First-principles data

Within HSE06 hybrid DFT, a Si dangling bond (backed by three N) near the interface of SiO2 on Si3N4 (6.8 Å into the amorphous Si3N4 from interface 1) (remark: one site in one model; a metastable level; the glass itself may hold the carrier; a nearby site is lower; a lower state of another sort isn't counted; this method missed its lab check) is found to have a transition level above valence band of amorphous Si3N4 (+1/0) of 3.66 eV, a transition level below conduction band of amorphous Si3N4 (+1/0) of 0.78 eV, a transition level above valence band of amorphous SiO2 (+1/0) of 6.07 eV and a transition level below conduction band of amorphous SiO2 (+1/0) of 1.40 eV.